{"compound": "(101)-oriented tetragonal Ti2Ge surface", "space_group": "I4/mcm, #140", "system": "15.6 Å film", "method": "SCAN+rVV10", "work function [eV]": 3.7}
{"compound": "tetragonal Cu2NiSn", "space_group": "P4/nmm, #129", "method": "SOGGA11", "calculated band gap [eV]": 0.0}
{"compound": "B11 TiAg", "space_group": "P4/nmm", "system": "(101) surface, 8.1 Å film", "method": "r2SCAN meta-GGA", "remark": "doubtful", "density of states within about 0.2 eV of the Fermi level [states/eV per atom]": 0.833}
{"compound": "tetragonal Cs3RbPd2H8", "space_group": "P-4, #81", "method": "r2SCAN meta-GGA", "density [g/cm³]": 3.535, "mean distance to the nearest neighbour [Å]": 2.060, "lattice constant a [Å]": 6.127, "lattice constant c [Å]": 8.824, "mean distance from Cs to its 8 nearest neighbours [Å]": 3.148, "mean distance from Rb to its 8 nearest neighbours [Å]": 3.056}
{"compound": "(11-20)-oriented trigonal La6RhCo2 surface", "space_group": "P-31m, #162", "system": "3.5 Å film", "method": "r2SCAN+rVV10", "density of states within about 0.2 eV of the Fermi level [states/eV per atom]": 1.104}
{"compound": "rhombohedral W3Mo3Ru7", "space_group": "R3m, #160", "system": "V_Mo^{0} (next to 2 Mo and 6 Ru), 52-atom cell", "method": "DFT (PBEsol)", "density of states within about 0.4 eV of the Fermi level [states/eV per atom]": 1.012}
{"compound": "(11-20)-oriented rhombohedral MgSc2Hf surface", "space_group": "R-3m, #166", "system": "11.1 Å film", "method": "r2SCAN meta-GGA", "mean distance to the nearest neighbour [Å]": 3.061, "distance between the film's outermost nuclei [Å]": 9.637, "shortest distance between two atoms [Å]": 2.959}
{"compound": "hexagonal BaSi4O9", "space_group": "P-6c2, #188", "method": "HSE06 hybrid DFT", "remark": "doubtful: it includes the strain energy of another functional's geometry", "energy of formation [eV per atom]": -3.0}
{"compound": "Mo6MnTe6", "space_group": "C2/m", "method": "r2SCAN+rVV10", "remark": "not the ground state", "lattice constant a [Å]": 17.85, "lattice constant b [Å]": 4.549, "lattice constant c [Å]": 9.332}
{"compound": "orthorhombic MgCd2Se2Te", "space_group": "Cmc21, #36", "method": "PBEsol+D3", "calculated band gap [eV]": 0.6}
{"compound": "(010)-oriented monoclinic AuAlS2 surface", "space_group": "P2/c, #13", "system": "10.6 Å film", "method": "r2SCAN meta-GGA", "surface energy [J/m²]": 0.2}
{"compound": "(100)-oriented monoclinic In5P3Sb2 surface", "space_group": "C2, #5", "system": "19.4 Å film", "method": "DFT (PBEsol)", "surface energy [J/m²]": 0.7}